{"formula": "tetragonal ScRuPtSn", "sg": "I-4m2, no. 119", "xc": "GGA-PBEsol", "remark": "without LO-TO splitting", "ω_max(Γ) [1/cm]": 264}
{"formula": "tetragonal ZrRh5Al4", "sg": "P4/mmm, no. 123", "xc": "GGA-PBEsol", "remark": "without LO-TO splitting", "ω_max(Γ) [1/cm]": 405}
{"formula": "Al2Si2P3Br3", "sg": "P31m", "xc": "PET-OMAD-S+D3(BJ) (machine-learned potential)", "remark": "without LO-TO splitting", "ω_max(Γ) [1/cm]": 574}
{"formula": "tetragonal NbPd2Al3", "sg": "P4/mmm, no. 123", "xc": "GGA-PBEsol", "remark": "without LO-TO splitting", "ω_max(Γ) [1/cm]": 335}
{"formula": "monoclinic SnGeSe4", "sg": "C2/c, no. 15", "xc": "MACE-MPA-0+D3(BJ) (machine-learned potential)", "remark": "without LO-TO splitting", "ω_max(Γ) [1/cm]": 215}
{"formula": "tetragonal Ag5Cu2", "sg": "I4/mmm, no. 139", "xc": "PET-MAD-S 1.6 (machine-learned potential)", "remark": "without LO-TO splitting", "ω_max(Γ) [1/cm]": 205}
{"formula": "MnCo3", "sg": "R-3m", "xc": "MACE-MPA-0 (machine-learned potential)", "remark": "without LO-TO splitting", "ω_max(Γ) [1/cm]": 223}
{"formula": "orthorhombic Pb4SnS4Se", "sg": "Imm2, no. 44", "xc": "GGA-PBEsol", "remark": "without LO-TO splitting", "ω_max(Γ) [1/cm]": 224}
{"formula": "orthorhombic TiNbO4", "sg": "Pmma, no. 51", "xc": "GGA-PBEsol", "remark": "doubtful; without LO-TO splitting", "ω_max(Γ) [1/cm]": 773}
{"formula": "orthorhombic FrPbBi", "sg": "Imm2, no. 44", "xc": "PET-MAD-S 1.6 (machine-learned potential)", "remark": "doubtful: it relaxed to a cell whose proportions differ from the given one's by over 8%; without LO-TO splitting", "ω_max(Γ) [1/cm]": 108}
{"formula": "tetragonal Ag4Sn", "sg": "I4/m, no. 87", "xc": "GGA-PBEsol", "remark": "without LO-TO splitting", "ω_max(Γ) [1/cm]": 143}
{"formula": "hexagonal CaYRh4Sn2", "sg": "P-6m2, no. 187", "xc": "PET-OMat-S (machine-learned potential)", "remark": "without LO-TO splitting", "ω_max(Γ) [1/cm]": 196}
{"formula": "orthorhombic HfTi3Ga2", "sg": "Pmc2_1, no. 26", "xc": "GGA-PBEsol", "remark": "without LO-TO splitting", "ω_max(Γ) [1/cm]": 303}
{"formula": "orthorhombic CdHg4S2Se3", "sg": "Imm2, no. 44", "xc": "PET-OMat-S+D3(BJ) (machine-learned potential)", "remark": "without LO-TO splitting", "ω_max(Γ) [1/cm]": 247}
{"formula": "monoclinic Bi2Sb4Se4Te5", "sg": "Cm, no. 8", "xc": "PET-OMAD-S+D3(BJ) (machine-learned potential)", "remark": "without LO-TO splitting", "ω_max(Γ) [1/cm]": 177}
{"formula": "tetragonal RhCo2Ni", "sg": "P4mm, no. 99", "xc": "GGA-PBEsol", "remark": "without LO-TO splitting", "ω_max(Γ) [1/cm]": 262}
{"formula": "rhombohedral NbMo6", "sg": "R-3, no. 148", "xc": "MACE-MPA-0 (machine-learned potential)", "remark": "without LO-TO splitting", "ω_max(Γ) [1/cm]": 238}
{"formula": "tetragonal TiFePt2", "sg": "I4/mmm, no. 139", "xc": "PET-OMat-S (machine-learned potential)", "remark": "without LO-TO splitting", "ω_max(Γ) [1/cm]": 236}
{"formula": "rhombohedral BaIrRhCu", "sg": "R3m, no. 160", "xc": "GGA-PBEsol", "remark": "without LO-TO splitting", "ω_max(Γ) [1/cm]": 225}
{"formula": "tetragonal TiNi4", "sg": "I4/m, no. 87", "xc": "MEAM (force field)", "remark": "without LO-TO splitting", "ω_max(Γ) [1/cm]": 303}
{"formula": "SrInAlGe2", "sg": "P3m1", "xc": "PET-MAD-S 1.6 (machine-learned potential)", "remark": "without LO-TO splitting", "ω_max(Γ) [1/cm]": 265}
{"formula": "Cu2HfSSe2", "sg": "C2/m", "xc": "GGA-PBEsol", "remark": "without LO-TO splitting", "ω_max(Γ) [1/cm]": 319}
{"formula": "rhombohedral Ca3Ag2Zn7", "sg": "R-3m, no. 166", "xc": "GGA-PBEsol", "remark": "without LO-TO splitting", "ω_max(Γ) [1/cm]": 215}
{"formula": "rhombohedral RhPt3Pd3", "sg": "R-3, no. 148", "xc": "GGA-PBEsol", "remark": "without LO-TO splitting", "ω_max(Γ) [1/cm]": 231}
{"formula": "cubic Y2RuCo", "sg": "Fm-3m, no. 225", "xc": "SevenNet-l3i5 (machine-learned potential)", "remark": "without LO-TO splitting", "ω_max(Γ) [1/cm]": 177}
{"formula": "Y6Au5Sn", "sg": "Cmmm", "xc": "GGA-PBEsol", "remark": "without LO-TO splitting", "ω_max(Γ) [1/cm]": 175}
{"formula": "tetragonal Y5Sc4In4", "sg": "I4/m, no. 87", "xc": "MACE-MPA-0 (machine-learned potential)", "remark": "without LO-TO splitting", "ω_max(Γ) [1/cm]": 183}
{"formula": "hexagonal CaYPt4In2", "sg": "P-6m2, no. 187", "xc": "GGA-PBEsol", "remark": "without LO-TO splitting", "ω_max(Γ) [1/cm]": 222}
{"formula": "tetragonal Mg5Pd", "sg": "P4/mmm, no. 123", "xc": "GGA-PBEsol", "remark": "without LO-TO splitting", "ω_max(Γ) [1/cm]": 280}
{"formula": "monoclinic TaW4Mo", "sg": "P2_1/m, no. 11", "xc": "GGA-PBEsol", "remark": "without LO-TO splitting", "ω_max(Γ) [1/cm]": 253}
{"formula": "monoclinic Mo2SSeTe2", "sg": "Cm, no. 8", "xc": "rVV10", "remark": "without LO-TO splitting", "ω_max(Γ) [1/cm]": 366}
{"formula": "rhombohedral Co3Ni", "sg": "R-3m, no. 166", "xc": "SevenNet-l3i5 (machine-learned potential)", "remark": "without LO-TO splitting", "ω_max(Γ) [1/cm]": 281}